First-principles data

Ta$_5$Nb$_4$Mo (space group P4/mmm, no. 123) | r²SCAN | unscreened intraband plasma energy: 7.69 eV | unscreened plasma energy (minimum over polarisation directions): 6.55 eV | lowest plasmon energy ħω_pl: 14.04 eV | negative of the ratio of the real to the imaginary part of the permittivity at 633 nm: 0.20 | solar absorptance at zero transmittance: 33 % | visible light transmittance of a 10 nm film: 29 %
MgAs2 (space group P21/c) | r2SCAN+rVV10 | conduction-band density-of-states effective mass: 0.26 m₀ | effective density of states in the conduction band at 300 K: 3.3e+18 per cm³ | energy of the next conduction band above the lowest one: 0.49 eV | hole effective mass m$_h$*: 0.77 m₀ | hole density-of-states effective mass: 3.7 m₀ | effective density of states in the valence band at 300 K: 1.8e+20 per cm³
MgNi$_2$Bi$_4$ (space group Cmcm, no. 63) | r2SCAN+rVV10 | V$_{zz}$(Mg): -2.90 ×10²¹ V/m² | η of the EFG at Mg: 0.24 | Mg quadrupolar coupling constant C$_Q$ (absolute value): 14.0 MHz | frequency of the uppermost Mg NQR line: 4.15 MHz
Tl2PuSe3 (space group C2/m) | r2SCAN+rVV10 | magnitude of m$_s$(Pu) with SOC: 4.06 Bohr magnetons
RbCuPuS$_3$ (space group Cmcm, no. 63) | r2SCAN+rVV10 | hole mass parallel to the c-axis: 1.0 m₀ | hole effective mass along a: 5.3 m₀ | hole effective mass along b: 16 m₀
PbAt$_2$ (space group R-3m, no. 166) | r2SCAN+rVV10 | conduction-band effective mass: 0.24 m₀
Li2Ba3UO6 (space group C2/m) | r2SCAN+U | mean atoms-in-molecules (AIM) basin volume for Li: 3.6 Å^3 | mean atoms-in-molecules (AIM) basin volume for Ba: 32.9 Å^3 | mean atoms-in-molecules (AIM) basin volume for U: 14.6 Å^3 | mean atoms-in-molecules (AIM) basin volume for O: 17.2 Å^3
Cs3AgPo (space group P63/m) | r2SCAN+rVV10 | V$_{zz}$(Cs): -4.96 ×10²¹ V/m² | η of the EFG at Cs: 0.34 | Cs quadrupolar coupling constant C$_Q$ (absolute value): 0.411 MHz | frequency of the uppermost Cs NQR line: 0.087 MHz | V$_{zz}$(Ag): -17.9 ×10²¹ V/m² | η of the EFG at Ag: 0.00
CsTlNpSe$_3$ (space group P2$_1$/m, no. 11) | r2SCAN+rVV10 shifted to the HSE06 gap | calculated onset energy in excess of the band gap E$_g$: 0.22 eV | lowest photon energy with direct absorption coefficient α$_{dir}$ ≥ 10 μm⁻¹: 2.14 eV | optical absorption coefficient for vertical transitions at a wavelength of 589 nm: 7.2 per μm | η$_{max}$ of an ideal 0.5 μm thick solar cell (direct transitions only): 20.7 %
Co$_2$TeO$_3$ (space group C2/c, no. 15) | HSE | calculated E$_g$: 1.17 eV
Fe$_3$Co (space group C2/m, no. 12) | r²SCAN | elastic constant C$_{11}$: 353 GPa | elastic constant C$_{12}$: 105 GPa | elastic constant C$_{13}$: 128 GPa | elastic constant C$_{22}$: 346 GPa | elastic constant C$_{23}$: 140 GPa | elastic constant C$_{33}$: 320 GPa
HfZrSi$_2$ (space group Amm2, no. 38) | r²SCAN | volume-specific absorption cross-section σ$_{abs}$/V of a small sphere in H₂O (400–700 nm): 14 μm²/μm³ | volume-specific absorption cross-section σ$_{abs}$/V of a small sphere in H₂O (700–1350 nm): 5.4 μm²/μm³